Al8PNAs2Bi2Sb2 (Pm) by PBEsol0 (remark: doubtful: it includes the strain energy of another functional's geometry) => mixing enthalpy with respect to Pm Al4PAsBiSb and Pm Al4NAsBiSb 61.33 meV per atom